First-principles data

At the DFT-PBE level, ZnSiN<sub>2</sub> (P3m1) (-1.2% biaxial strain parallel to (0001)) (remark: without LO-TO splitting) shows a highest optical phonon frequency at Γ of 999 cm^-1.
According to MACE-MPA-0 (machine-learned potential), ZrSi (F-43m) (12 GPa) (remark: without LO-TO splitting) has a highest optical phonon frequency at Γ of 375 cm^-1.